At the HSE06-D3(BJ)//r²SCAN+rVV10 level, the reaction O-H* + TiCl4 → O-TiCl3* + HCl (first ligand exchange) on Si0.5Ge0.5(100), with OH on each dimer's Si and H on its Ge, on alternate sides of the row (1.22 nm² cell) (remark: not checked against measurements; one random arrangement of the alloy) shows an adsorption energy before reaction (negative if bound) of -0.99 eV, a reaction energy (from the separated reactants to the separated products) of -0.61 eV, a reaction energy (from the separated reactants to the separated products, at the best site found) of -0.67 eV, a reaction energy (from the separated reactants to the adsorbed products, before desorption) of -0.83 eV and a desorption energy of the gaseous product of 0.21 eV.
According to HSE, a C vacancy with added 3 H near the interface of nitrided SiO2 on the polar faces of 4H-SiC (interface 1 of nitrided SiO2 on Si-face 4H-SiC (0001), 3.8 Å into the 4H-SiC) (remark: one site in one model; not checked against measurements) has a passivation reaction energy (negative if exothermic) exchanging atoms with H2 molecules (Fermi level at mid-gap of 4H-SiC) of -0.61 eV.
At the r²SCAN+rVV10 level, the etch step (*O)3Si(OH) + HF(g) + HF(g) → (*O)2SiF(OH) + *OH + HF(g) (HF breaking the Si-O back bond, with a second HF as the proton's relay) on amorphous SiO2 with 2.1 OSiMe3 and 2.1 OH per nm² (at the Si that starts bonded to O at 1.60, O at 1.61, O at 1.62 and O at 1.65 Å, whose 1.60 Å bond breaks, 1.45 nm² cell) (remark: this method missed its lab check on barriers; a better way to the gas may need less; a higher saddle may lie on the way; one patch of a glass that a learned potential made; one site of one small amorphous model) shows an overall barrier (largest rise from any state to a later one, desorption included) of 1.60 eV.
At the HSE06 on r²SCAN geometries level, a Ga atom (bonded to 5 O; 4.00 Å from the defect) at interstitial H (charge +1; as a hydroxyl; nearest metals Ga at 2.4 Å, Ga at 2.4 Å, Ga at 2.8 Å, Ga at 3.0 Å and Ga at 3.1 Å) in amorphous gallium zinc oxide with an atomic Ga:Zn ratio of 5:1 (remark: such values missed their lab check; a learned potential made the glass) shows a quadrupole coupling C_Q of ⁷¹Ga of 6.2 MHz.
At the harmonic transition-state theory on rev-vdW-DF2 level, C2H2* → CHC* + H* on Ru/Si-terminated RuSi(110) (CsCl-type) with 14.4 Si per nm² already adsorbed (surface cell area 0.97 nm²) (remark: this method missed its lab check on clean surfaces' barriers; an adsorbed state may be short-lived; the surface itself rearranges; the barrier may be too high, as the path starts above the reactants' lowest state; the barrier may be too low, as DFT didn't follow the whole path) shows a log10 of the backward rate constant in s⁻¹ (300 °C, per site at unit coverages) of 4.1.
At the LAK on r²SCAN geometries level, a Zn atom (bonded to 4 O; 3.74 Å from the defect) at interstitial H (charge +1; as a hydroxyl; nearest metals Zn at 2.4 Å, Zn at 2.5 Å, Zn at 2.6 Å, Ga at 2.9 Å and Zn at 3.2 Å) in amorphous phase of In-Ga-Zn-O with 2:1:3 cation stoichiometry (remark: such values missed their lab check; a learned potential made the glass; includes a lasting rearrangement of the glass) shows a quadrupole coupling C_Q of ⁶⁷Zn of -22.8 MHz.
According to r²SCAN+rVV10, the etch step I(g) → I (on its neighbour Si), with the surface's Si-Si (the named bond) parted, and Si-H formed (the first reaction of I• near the Si-Si dimer bond of (*Si)2(*SiH)SiI) on Si(100)-(2×1), with one H on each dimer atom (1.18 nm² cell) (remark: not checked against measurements; without the halogen atom's spin-orbit coupling) has a reaction energy (from the separated reactants to the product) of -0.90 eV.
At the rev-vdW-DF2 level, the reaction Ni(iPr-dad)2* → Ni(iPr-dad)* + iPr-dad* on Al/Ni-terminated NiAl(110) precovered with 7.3 CH3 per nm² (1.64 nm² cell, iPr-dad: 1,4-diisopropyl-1,4-diazabutadiene) (remark: this method missed its lab check on clean surfaces' barriers) shows an activation barrier from the adsorbed reactant of 2.09 eV and an energy of the transition state relative to the gas-phase reactant of 1.33 eV.
According to r²SCAN on HSE06 geometries, scandium substituting for aluminum paired with germanium substituting for aluminum in wurtzite aluminum nitride in P63mc, hexagonal (charge 0, spin 1/2, about C1 symmetry, nucleus: Sc with 4 N at 2.05 to 2.10 Å, part of the defect, 2.86 Å from the atom with the most spin) (remark: transition-metal guests' couplings missed their lab check; this charge is never the stable one) has an isotropic ⁴⁵Sc hyperfine coupling a of 36.6 MHz and an axial ⁴⁵Sc hyperfine coupling b (A∥ = a + 2b) of 21.8 MHz.
At the r²SCAN level, interstitial Ga in amorphous Ru70Ta30 (initial guess: largest voids, structure relaxed, mean across sites) (remark: a learned potential made the glass) shows a Bader charge of Ga (at the easiest hop's saddle) of 0.06 e, a Bader volume of Ga (at the easiest hop's saddle) of 12.6 Å³, a magnetic moment of Ga (at the easiest hop's saddle) of 0 μB and a distance from Ga to its nearest atom (at the easiest hop's saddle) of 2.40 Å.
According to HSE06 + one-dimensional multiphonon theory, fluorine substituting for nitrogen paired with arsenic substituting for nitrogen in wurtzite gallium nitride (net spin moment: 0 μB for charge +2, 1 μB for charge +1, metastable defect configuration for charge +2) (remark: one charge is never the lowest (negative U); from an extrapolated curve; near or past the s-wave limit, so it only shows fast capture; such values missed their lab check badly, and real capture can be far faster) has a direct multiphonon capture cross-section at 300 K (electron capture at charge +2) of 5.9e-13 cm², a direct multiphonon capture cross-section at 150 K (electron capture at charge +2) of 4.6e-13 cm², a direct multiphonon capture cross-section at 450 K (electron capture at charge +2) of 5.8e-13 cm², a direct multiphonon capture coefficient at 300 K (electron capture at charge +2) of 1.5e-05 cm³/s and an activation energy of the capture cross-section near 300 K (electron capture at charge +2) of 0.00 eV.
At the PBEsol on rescaled r²SCAN geometries level, a freestanding 1.12-nm-thick (101)-oriented thin film of copper dialuminide (CuAl2) in I4/mcm, tetragonal (18 atomic planes, both sides ending in Al 0.34 Å above the adjacent Cu plane as cut, ordered H overlayer adsorbed on the upper side at 4.3 atoms nm⁻², current in the [010] direction at 300 K) (remark: not checked against measurements) shows a ballistic conductance per width of 7.64 G₀/nm, a ballistic conductance per cross-sectional area of 0.526 ×10¹⁵ S/m², a ratio to the bulk's ballistic conductance per area of 0.551 and a ratio to the bulk's conductivity (at the same constant relaxation time) of 0.321.
At the GGA-PBEsol level, the band of the antisymmetric Hf-O stretch of OH bonded to two Hf (4 modes per cell) at the reacting site after the step O-H* + MoO2Cl2 → O-MoO2Cl* + HCl on hydroxylated m-HfO2(001) with 7.6 bridging OH/nm² (cell area 1.1 nm²) (remark: not checked against measurements; the product may have lower forms; less sure, as it couples to atoms that were held) shows an infrared intensity (per cell, field normal to the surface) of 15 km/mol.
At the r²SCAN+rVV10 level, the band of the Mo-N stretch of N bonded to Mo and Si (mixed with the Si-N stretch of N bonded to Mo and Si; twist of NH2 bonded to two Si; one mode per cell) at the reacting site before the step N-MoF5* + NH3 → N-MoF4(NH2)* + HF (earlier: MoF6 binds at N-H and loses F as HF; one surface proton had also moved) on β-Si3N4(0001) with 6.0 NH2 and 6.0 NH per nm² (1.5 nm² cell) (remark: not checked against measurements) shows an infrared intensity (per cell, field normal to the surface) of 210 km/mol.
At the PBEsol at r²SCAN's lattice level, P on C's site next to Ti on Si's site in 4H-SiC in P63mc (4H polytype, charge 0, Cs but nearly C3v symmetry, atom: the defect's P, with 3 Si and 1 Ti as neighbours) shows a single-atom (Einstein) wavenumber (stiffest axis, with all other atoms held) of 437 cm-1.
At the r²SCAN+rVV10 level, the band of the antisymmetric Mo-O stretch of O bonded to Ir and Mo (one mode per cell) at the reacting site before the step MoO2Cl* → MoO2* + Cl* (earlier: MoO2Cl2 dissociates at its bond to Cl) on clean Ir(111) (cell area 1.0 nm²) (remark: such values missed their lab check in r2SCAN+rVV10) shows a harmonic wavenumber of 783 cm-1.
At the TASK on r²SCAN geometries level, SnO2 (P42/mnm) with As on 2.08% of the Sn sites (5.7×10²⁰ cm⁻³) (periodic array of neutral dopants, at the undoped r2SCAN lattice, no spin-orbit coupling) (remark: not checked against measurements) shows a band velocity relative to the undoped band's (corrected for the array's band folding, at the Fermi surface) of 0.93, a spectral weight kept by the unfolded band (at the Fermi surface) of 75 %, a share of the band on As (at the Fermi surface) of 10 % and a share of the band on the replaced atom before doping (at the Fermi surface) of 1.2 %.
According to r²SCAN+rVV10, the reaction Ni(C2H5)2* → Ni vacancy + Ni(C2H5)2(g) at a top Ni atom (originally bonded to 5 F) on NiF2(110) (1.20 nm² surface cell) (remark: not checked against measurements; electrons also move or pair) has a desorption energy of the etch product of 2.74 eV.
At the HSE06 on r²SCAN geometries level, the nearest metal to an H on metal at an O vacancy holding two H (charge 0) in amorphous phase of In-Ga-Zn-O with 1:4:1 cation stoichiometry (remark: such values missed their lab check; a learned potential made the glass; some sites include a lasting rearrangement of the glass) shows a size of the quadrupole coupling C_Q of ⁷¹Ga (mean over 11 sites where that is Ga) of 23.5 MHz, a size of the quadrupole coupling C_Q of ⁷¹Ga (lowest of 11 sites where that is Ga) of 17.8 MHz, a size of the quadrupole coupling C_Q of ⁷¹Ga (highest of 11 sites where that is Ga) of 29.3 MHz and a scatter (1σ) of the size of the quadrupole coupling C_Q of ⁷¹Ga (over 11 sites where that is Ga) of 4.3 MHz.
At the r²SCAN on HSE06 geometries level, silicon substituting for yttrium paired with nitrogen substituting for oxygen in cubic yttrium oxide in Ia-3, cubic (charge -1, spin 1/2, on the Y site with 6 O at a mean 2.28 Å, about C1 symmetry, nucleus: O with 4 Y at 2.23 to 2.30 Å, 4.26 Å from the atom with the most spin) (remark: this charge is never the stable one) shows a quadrupole coupling eQVzz/h of ¹⁷O of -1.12 MHz and a net spin on the atom (in its Voronoi cell) of 0.067 electrons.
According to RPBE//rev-vdW-DF2, the surface reaction Hf(NH2)(HF)F_ads → Hf(NH2)F_ads + HF_ads at the Hf/N-terminated (100) surface of HfN (remark: freeing the products takes more than this barrier; a reactant or product has no intact minimum) has an activation barrier from the adsorbed reactant of 0.10 eV.
At the r²SCAN ΔSCF on r²SCAN+rVV10 geometries level, a Si atom (in SiH3; bonded to 3 H, and to N of the surface) of the adsorbed product of the step N-H* + SiH3(NiPr2) → N-SiH3* + HNiPr2 on (111) face of TiN with NH filling all positions of the missing next nitrogen layer (surface coverage 1.08 nm⁻²) (remark: its lab check passed, but had no case like this; an idealized termination; the product may have lower forms; the hole is probably overscreened in this small cell) shows a core-level Si 2p3/2 binding energy (from the Fermi level, calibrated to one measured line) of 101.07 eV.
According to binary-encounter-Bethe (BEB) theory on G0W0 levels//ωB97X-D3(BJ), gaseous RuCl2(CO)3 (name: tricarbonyldichlororuthenium) (remark: not checked against measurements) has a total electron-impact ionization cross section at 70 eV of 20.9 Å², a total electron-impact ionization cross section at 100 eV of 20.7 Å², a total electron-impact ionization cross section at 200 eV of 16.9 Å², a total electron-impact ionization cross section at 500 eV of 10.2 Å² and a total electron-impact ionization cross section at 1000 eV of 6.25 Å².
According to RPBE, a single W adatom on the Ta(110) surface alloy with 25 at.% Bi in the outermost layer (remark: not checked against measurements; the adatom is metastable, as it's lower once it enters or rearranges the surface; it may sink or react before it hops; probably depends on the cell's size; the added element's arrangement is assumed) has a hopping diffusion barrier in the easiest direction of 0.849 eV and a barrier for exchange with a surface atom of 0.267 eV.